a Si dangling bond (backed by two Si and one O) near the interface of SiO2 on Si(001), 1.2 Å into the Si from interface 1, total charge 0, reaction: Si• + H2O → Si-OH + H | RPBE (remark: one path at one site in one model; the released atom ends up bonded, not free; an end point may not be fully relaxed; not checked against measurements) | energy of the final state relative to the neutral dangling bond alone and H2O in the gas: -0.41 eV